* GeI2 (Fd-3m): DFT (r2SCAN) calculated band gap volume deformation potential 0.10 eV, hydrostatic pressure coefficient of Eg -6.7 meV per GPa, calculated volume deformation potential of the minimum direct band gap 0.27 eV
* LuCuTe2 (R-3m): r2SCAN+rVV10 calculated band gap volume deformation potential 2.17 eV, hydrostatic pressure coefficient of Eg -34.9 meV per GPa, calculated volume deformation potential of the minimum direct band gap 0.42 eV
* Rb3OI (Pm-3m): DFT (r2SCAN) calculated band gap volume deformation potential -1.67 eV, hydrostatic pressure coefficient of Eg 88.6 meV per GPa, calculated volume deformation potential of the minimum direct band gap -1.67 eV
* cubic LuCu7O12 (#204): r2SCAN+U calculated band gap volume deformation potential -1.48 eV, hydrostatic pressure coefficient of Eg 7.1 meV per GPa, calculated volume deformation potential of the minimum direct band gap -2.08 eV, magnetic moment enhancement for a volume increase of 1% 0.05 %